Simulation summary

Q: What does ωB97M-V/SMD//B3LYP-D4 give for the first intermediate in the aqueous oxidation of the Si-As bond of SiH2(OH)-AsH2 (a cluster model of arsenic-doped silicon) by H2O2 with HCl (3 further explicit waters, etchant at 1 mol/L, its parts already together, multistep oxidation; at this point: adduct)?
A: The Wiberg index of the scissile Si–As bond to the leaving group is 0.97, the IAO partial charge of the central Si is 0.89 e and the IAO partial charge of the leaving arsenic atom is -0.07 e.